{"compound": "Pt₂ZrVS₈", "space_group": "P3m1, No. 156", "system": "under an applied pressure of 1.5 GPa", "method": "LDA", "magnetic moment per atom [Bohr magnetons per atom]": 0.09}
{"compound": "Cr2Al9", "space_group": "P21/c", "method": "PBEsol+DMFT", "largest local d moment surviving at long times in the paramagnet [μB]": 0.773, "max. instantaneous d moment [μB]": 2.135, "ratio of the quasiparticle effective mass to the band mass": 1.617}
{"compound": "Ge7Si4C3", "space_group": "R3m", "system": "+0.8% biaxial strain in the (0001) plane", "method": "GGA-PBEsol", "mean density of states in a window of roughly ±0.4 eV centred on E_F [states/eV per atom]": 0.116, "strain energy per atom [meV/atom]": 1.259, "half-trace of the in-plane stress tensor (compression negative) [GPa]": 1.477}
{"compound": "NiRb₃O₂", "space_group": "P4₂/mnm, No. 136", "system": "+1.5% [110] uniaxial strain", "method": "r²SCAN", "cell volume per atom [A^3/atom]": 24.2}
{"compound": "YBa₄SbS₈", "space_group": "Cmmm, No. 65", "method": "SCAN", "remark": "doubtful: it includes the strain energy of another functional's geometry", "formation energy per atom [eV per atom]": -1.84}
{"compound": "Al₉Ag₂Cu₄", "space_group": "C2/m, No. 12", "system": "-0.75% [010] uniaxial strain", "method": "CHGNet 0.3.0 (machine-learned potential)", "cell volume per atom [A^3/atom]": 15.2}
{"compound": "infinite-layer CuSrO₂", "system": "under an applied pressure of 2 GPa", "method": "GGA-PBEsol", "cell volume per atom [A^3/atom]": 12.7}
{"compound": "ZnAg₂SiSe₂Te₂", "space_group": "C2, No. 5", "system": "under uniaxial strain of +2% in the [100] direction, other dimensions fixed", "method": "GGA-PBEsol", "remark": "doubtful: the gap is so narrow that the bands may be inverted", "orientationally averaged effective hole mass (harmonic average) [m_e]": 0.331}
{"compound": "La2PdAs2", "space_group": "P63/mmc", "system": "at 1 GPa", "method": "GGA-PBEsol", "cell volume per atom [A^3/atom]": 24.2}
{"compound": "HgPb₃Te₄", "space_group": "P4/mmm, No. 123", "system": "under an applied pressure of 8 GPa", "method": "GGA-PBEsol", "remark": "doubtful: two programs disagree under PBEsol", "refractive index at 589 nm": 4.038}
{"compound": "GaCo₂Fe₂", "space_group": "R3̄m, No. 166", "method": "r²SCAN", "elastic constant C13 [GPa]": 84.19, "elastic constant C33 [GPa]": 348.5, "elastic constant C44 [GPa]": 80.93, "maximum spin magnetic moment on a single atom [μB]": 2.886, "orbital contribution to the magnetic moment of the most magnetic element [μB]": 0.045, "Poisson's ratio (Hill)": 0.269}
{"compound": "Se₂Te", "space_group": "C2, No. 5", "method": "BLYP+D3", "orientationally averaged effective hole mass (harmonic average) [m_e]": 0.218, "isotropic shear modulus μ (Hill approximation) [GPa]": 12.17, "modulus of elasticity (Hill average) [GPa]": 29.34, "Poisson's ratio (Hill)": 0.205}
{"compound": "NiPt", "space_group": "Pmmn, No. 59", "method": "EAM (force field)", "compression modulus [GPa]": 207}
{"compound": "Ti3Sn", "space_group": "Cmcm", "method": "HSE06", "mean density of states in a window of roughly ±0.2 eV centred on E_F [states/eV per atom]": 0.538}
{"compound": "Co₂₁Mn₂B₆", "space_group": "Fm3̄m, No. 225", "method": "GGA-PBEsol", "cell volume per atom [A^3/atom]": 9.3}
{"compound": "VW₃S₇Te", "space_group": "P3m1, No. 156", "system": "spin-unpolarized", "method": "rev-vdW-DF2", "cell volume per atom [A^3/atom]": 18.6}